gaseous OsBr2, name: osmium dibromide | ωB97M-V without VV10//ωB97X-D3(BJ) (remark: not checked against measurements) | electronic contribution to the mean static polarizability 12.9 Å^3
bare Co(0001) surface, surface Co atom (bonded to H and 9 Co, and to S of the adsorbate; 0.1 Å above the adsorbate-free surface's top heavy atom) beside reacted PhSH (split into C6H5S (on Co) and H (on Co)), coverage 1.19 per nm² | r2SCAN ΔSCF on r2SCAN+rVV10 geometries (remark: its lab check passed, but had no case like this; other products may be lower; about the mean of a spin-split line) | Co 2p3/2 BE shift from the substrate signal -0.08 eV | initial-state term of ΔE_B(Co 2p3/2) relative to the substrate line -0.13 eV | relaxation contribution to the Co 2p3/2 chemical shift with respect to the substrate peak 0.05 eV
Ga-doped wurtzite ZnO with Ga on 8.33% of cation sites and charge-compensating vacancies on 4.17% of cation sites, stress-free, one quasi-random Zn42Ga4O48 cell, single domain | DFT-r2SCAN (remark: not checked against measurements) | e33 piezoelectric coefficient 1.27 C/m² | e31 piezoelectric coefficient -0.61 C/m² | e15 piezoelectric coefficient -0.47 C/m² | effective thin-film piezoelectric coefficient e31,f -1.24 C/m²
rearranged bare (010)-oriented beta-Ga₂O₃ surface that has adsorbed 15.3 × 10¹⁴ HF molecules/cm², removal of one surface atom as GaF3(g), 1.37 nm² cell | rev-vdW-DF2//r2SCAN+rVV10 (remark: not checked against measurements; a rebuilt layer, which a real surface needn't reach; an upper bound) | lowest removal energy found among the sites, with any ligands supplied by the surface 2.36 eV
MoCl₄* → MoCl₃* + Cl* on Mo(110) precovered with 7.1 CH₃/nm², 1.12 nm² cell | harmonic transition-state theory on RPBE//rev-vdW-DF2 (remark: may be too fast, as any rise to the separated fragments isn't counted; the reactant is unbound in this method, so this means little) | log10 k_fwd (s⁻¹) at 200 °C 5.4 | log10 k_fwd (s⁻¹) at 300 °C 6.7 | log10 k_fwd (s⁻¹) at 400 °C 7.6
solid-to-gas transition 2 MoOF₄ → Mo₂F₈O₂, chain structure, space group P21/c, 8 formula units per primitive cell | rev-vdW-DF2 (remark: this method missed its lab check on differences between like compounds) | zero-point energy contribution to the sublimation enthalpy -2.1 kJ mol⁻¹
the reaction cyclo[CCHCHCHCH]* → CHCHCHCHC* on Si-terminated ZrSi2(021) (axes c < a < b) | r2SCAN+rVV10//rev-vdW-DF2 (remark: not checked against measurements) | reaction energy E_rxn, non-interacting separate adsorbates 0.25 eV
alpha-Al₂O₃, Mg_Al-Hᵢ associate, in its lowest form at each charge | DFT-r2SCAN (remark: not checked against measurements) | defect relaxation volume for q = 0 6.3 Å^3 | biaxial strain coefficient of the formation energy, (001) plane, tensile strain positive, charge state q = 0 -161 meV/% | strain derivative of the defect formation energy for uniaxial stress along [100] (tensile strain positive), charge state 0, minimum over defect orientations -90 meV/% | strain derivative of the defect formation energy for uniaxial stress along [100] (tensile strain positive), charge state 0, maximum over defect orientations -36 meV/%